tetragonal ZrO<sub>2</sub> (001) deposited on ZrN (100)
functional: r²SCAN+rVV10
remark: carriers leaked into the film; this method missed its lab check
out-of-plane static dielectric constant of the film: 18.6

Si<sub>2</sub>CN<sub>4</sub> (100) deposited on Al (111)
functional: r²SCAN+rVV10
remark: this method missed its lab check
out-of-plane static dielectric constant of the film: 5.12